Calculated properties

Formula; Symmetry; Functional; Result
Y2HfIr2In3; Amm2; r²SCAN; "field gradient Vzz (Ir) 25.5 ×10²¹ V/m²; field gradient's asymmetry (Ir) 0.65; quadrupole coupling size (Ir) 504 MHz; highest NQR line (Ir) 269 MHz"
Ca2Ir2Si2B; C2/m; r²SCAN; "field gradient Vzz (Ir) 6.30 ×10²¹ V/m²; field gradient's asymmetry (Ir) 0.95"
PtGaAl4; I41/amd; r²SCAN; "field gradient Vzz (Pt) -2.74 ×10²¹ V/m²; field gradient's asymmetry (Pt) 0.00"
HfZrMo; I4mm; r²SCAN; "field gradient Vzz (Hf) 6.36 ×10²¹ V/m²; quadrupole coupling size (Hf) 518 MHz; highest NQR line (Hf) 111 MHz; field gradient Vzz (Zr) -1.30 ×10²¹ V/m²; quadrupole coupling size (Zr) 5.54 MHz; highest NQR line (Zr) 1.66 MHz"
ScIr2Ga; P4/mmm; r²SCAN; "field gradient Vzz (Ir) 19.5 ×10²¹ V/m²; field gradient's asymmetry (Ir) 0.33"
Ba2PdPtGa6; R-3m; r²SCAN; field gradient Vzz (Pd) -0.83 ×10²¹ V/m²
Fe2RhPt; Pmmm; r²SCAN; "field gradient Vzz (Pt) 7.95 ×10²¹ V/m²; field gradient's asymmetry (Pt) 0.55"
VMoNiIr; Pmmm; r²SCAN; "field gradient Vzz (Mo) 1.79 ×10²¹ V/m²; field gradient's asymmetry (Mo) 0.85"